| formula | space group | theory | formation energy [eV per atom] |
|---|---|---|---|
| CsRb3Sc4S8 | R3m, no. 160 | r²SCAN | -2.00 |